Calculated properties

formula, space group, functional, "E_inv (HSE06, negative for inverted bands) [eV]", HSE06+SOC band gap [eV], HSE06 topological band gap [eV]
rhombohedral elemental antimony, -, HSE06 with spin-orbit coupling, -1.65, 0.00, 0.00
monoclinic AgAuS2, #12, HSE06 with spin-orbit coupling, 1.86, 0.27, 0.00
β-gold monoselenide, -, HSE06 with spin-orbit coupling, 1.21, 0.00, 0.00
coloradoite (mercury(II) telluride), -, HSE06 with spin-orbit coupling, -0.40, 0.00, 0.00